DFT results

Zn(OH)2 (zinc hydroxide) (P2_12_12_1) (T/K = 300) was studied in r2SCAN meta-GGA, where its 50% quantile of the κL-weighted phonon frequency distribution equals 44 cm⁻¹ and its 90% quantile of the κL-weighted phonon frequency distribution equals 86 cm⁻¹. manganese vanadium oxide (MnV3O8) (Cm) (T/K = 300) was studied in r2SCAN+U, where its 50% quantile of the κL-weighted phonon frequency distribution equals 68 cm⁻¹ and its 90% quantile of the κL-weighted phonon frequency distribution equals 239 cm⁻¹. copper zinc oxide (Cu2ZnO4) (Fd-3m) (T/K = 300) was studied in r2SCAN meta-GGA, where its 50% quantile of the κL-weighted phonon frequency distribution equals 71 cm⁻¹ and its 90% quantile of the κL-weighted phonon frequency distribution equals 200 cm⁻¹. barium platinum telluride (BaPtTe) (P6_3/mmc) (T/K = 300) was studied in r2SCAN+rVV10, where its 50% quantile of the κL-weighted phonon frequency distribution equals 37 cm⁻¹ and its 90% quantile of the κL-weighted phonon frequency distribution equals 70 cm⁻¹. BKN2Na2 (I4/mmm) (T/K = 300) was studied in r2SCAN meta-GGA, where its 50% quantile of the κL-weighted phonon frequency distribution equals 105 cm⁻¹ and its 90% quantile of the κL-weighted phonon frequency distribution equals 230 cm⁻¹. Within r2SCAN+rVV10, ordered Mg0.8Cd0.2Te (P3m1) (T/K = 300) is found to have a 50% quantile of the κL-weighted phonon frequency distribution of 32 cm⁻¹ and a 90% quantile of the κL-weighted phonon frequency distribution of 70 cm⁻¹. aluminum rhodium fluoride (AlRhF6) (R-3) (T/K = 300) was studied in r2SCAN meta-GGA, where its 50% quantile of the κL-weighted phonon frequency distribution equals 82 cm⁻¹ and its 90% quantile of the κL-weighted phonon frequency distribution equals 223 cm⁻¹. Sc2O2S (scandium oxysulfide) (P6_3/mmc) (T/K = 300) was studied in r2SCAN meta-GGA, where its 50% quantile of the κL-weighted phonon frequency distribution equals 136 cm⁻¹ and its 90% quantile of the κL-weighted phonon frequency distribution equals 279 cm⁻¹. silver chromium zirconium sulfide (AgCrZrS4) (Imma) (T/K = 600) was studied in r2SCAN meta-GGA, where its 50% quantile of the κL-weighted phonon frequency distribution equals 40 cm⁻¹ and its 90% quantile of the κL-weighted phonon frequency distribution equals 161 cm⁻¹. Sr6AlIr2O12 (C2/m) (at 600 K) was studied in r2SCAN meta-GGA, where its 50% quantile of the κL-weighted phonon frequency distribution equals 60 cm⁻¹ and its 90% quantile of the κL-weighted phonon frequency distribution equals 186 cm⁻¹. Within r2SCAN+rVV10, half-Heusler BiGdPd (T/K = 600) is found to have a 50% quantile of the κL-weighted phonon frequency distribution of 52 cm⁻¹ and a 90% quantile of the κL-weighted phonon frequency distribution of 107 cm⁻¹. 8H hexagonal perovskite Ba2CrO6Ta (T/K = 600) was studied in r2SCAN+U, where its 50% quantile of the κL-weighted phonon frequency distribution equals 64 cm⁻¹ and its 90% quantile of the κL-weighted phonon frequency distribution equals 276 cm⁻¹. Within r2SCAN meta-GGA, danburite (B2CaO8Si2) (T/K = 300) is found to have a 50% quantile of the κL-weighted phonon frequency distribution of 80 cm⁻¹ and a 90% quantile of the κL-weighted phonon frequency distribution of 268 cm⁻¹. Within r2SCAN meta-GGA, LaYO3 (lanthanum yttrium oxide) (Ibca) (T/K = 600) is found to have a 50% quantile of the κL-weighted phonon frequency distribution of 45 cm⁻¹ and a 90% quantile of the κL-weighted phonon frequency distribution of 127 cm⁻¹. Al2GeO5 (Cmcm) (T/K = 600) was studied in r2SCAN meta-GGA, where its 50% quantile of the κL-weighted phonon frequency distribution equals 93 cm⁻¹ and its 90% quantile of the κL-weighted phonon frequency distribution equals 441 cm⁻¹. Within r2SCAN meta-GGA, barium praseodymium zinc oxide (BaPr2ZnO5) (I4/mcm) (T/K = 600) is found to have a 50% quantile of the κL-weighted phonon frequency distribution of 54 cm⁻¹ and a 90% quantile of the κL-weighted phonon frequency distribution of 235 cm⁻¹. Within r2SCAN+rVV10, HfSe2 (hafnium diselenide) (R-3m) (T/K = 600) is found to have a 50% quantile of the κL-weighted phonon frequency distribution of 35 cm⁻¹ and a 90% quantile of the κL-weighted phonon frequency distribution of 93 cm⁻¹. Within r2SCAN+rVV10, ZnIn2Se4 (zinc indium selenide) (P-42m) (T/K = 300) is found to have a 50% quantile of the κL-weighted phonon frequency distribution of 39 cm⁻¹ and a 90% quantile of the κL-weighted phonon frequency distribution of 72 cm⁻¹. Within r2SCAN meta-GGA, LiYbF4 (lithium ytterbium fluoride) (I4_1/a) (T/K = 300) is found to have a 50% quantile of the κL-weighted phonon frequency distribution of 46 cm⁻¹ and a 90% quantile of the κL-weighted phonon frequency distribution of 171 cm⁻¹. Within r2SCAN+U, layered lithium cobalt oxide (R-3m) (T/K = 300) is found to have a 50% quantile of the κL-weighted phonon frequency distribution of 198 cm⁻¹ and a 90% quantile of the κL-weighted phonon frequency distribution of 325 cm⁻¹. Within r2SCAN+rVV10, TaSe3 (tantalum triselenide) (P2_1/m) (T/K = 600) is found to have a 50% quantile of the κL-weighted phonon frequency distribution of 31 cm⁻¹ and a 90% quantile of the κL-weighted phonon frequency distribution of 112 cm⁻¹. Within r2SCAN+rVV10, AsLaSrTe (R3m) (T/K = 300) is found to have a 50% quantile of the κL-weighted phonon frequency distribution of 61 cm⁻¹ and a 90% quantile of the κL-weighted phonon frequency distribution of 102 cm⁻¹. CrO8P2 (C2/c) (T/K = 300) was studied in r2SCAN meta-GGA, where its 50% quantile of the κL-weighted phonon frequency distribution equals 89 cm⁻¹ and its 90% quantile of the κL-weighted phonon frequency distribution equals 257 cm⁻¹. Within r2SCAN meta-GGA, Ru4Si3 (Pnma) (at 600 K) is found to have a 50% quantile of the κL-weighted phonon frequency distribution of 72 cm⁻¹ and a 90% quantile of the κL-weighted phonon frequency distribution of 189 cm⁻¹. Within r2SCAN meta-GGA, cerium actinium oxide (Ce2Ac2O7) (Fd-3m) (T/K = 300) is found to have a 50% quantile of the κL-weighted phonon frequency distribution of 38 cm⁻¹ and a 90% quantile of the κL-weighted phonon frequency distribution of 115 cm⁻¹. Within r2SCAN meta-GGA, strontium calcium copper fluoride (SrCa2CuF8) (P-1) (T/K = 300) is found to have a 50% quantile of the κL-weighted phonon frequency distribution of 60 cm⁻¹ and a 90% quantile of the κL-weighted phonon frequency distribution of 241 cm⁻¹. Within r2SCAN+U, magnesium nickel oxide (MgNi2O3) (Immm) (T/K = 300) is found to have a 50% quantile of the κL-weighted phonon frequency distribution of 74 cm⁻¹ and a 90% quantile of the κL-weighted phonon frequency distribution of 242 cm⁻¹. Within r2SCAN meta-GGA, calcium ruthenium oxide (CaRu2O6) (P-31m) (T/K = 600) is found to have a 50% quantile of the κL-weighted phonon frequency distribution of 81 cm⁻¹ and a 90% quantile of the κL-weighted phonon frequency distribution of 206 cm⁻¹. Within r2SCAN meta-GGA, CaIn2TiO6 (R3) (at 300 K) is found to have a 50% quantile of the κL-weighted phonon frequency distribution of 62 cm⁻¹ and a 90% quantile of the κL-weighted phonon frequency distribution of 126 cm⁻¹. trirutile cobalt antimonate (T/K = 300) was studied in r2SCAN+U, where its 50% quantile of the κL-weighted phonon frequency distribution equals 93 cm⁻¹ and its 90% quantile of the κL-weighted phonon frequency distribution equals 201 cm⁻¹. strontium aluminum oxide (Sr3Al4O9) (P-1) (T/K = 300) was studied in r2SCAN meta-GGA, where its 50% quantile of the κL-weighted phonon frequency distribution equals 48 cm⁻¹ and its 90% quantile of the κL-weighted phonon frequency distribution equals 164 cm⁻¹. Within r2SCAN+rVV10, rubidium praseodymium telluride (RbPrTe4) (P4/nbm) (T/K = 300) is found to have a 50% quantile of the κL-weighted phonon frequency distribution of 32 cm⁻¹ and a 90% quantile of the κL-weighted phonon frequency distribution of 71 cm⁻¹.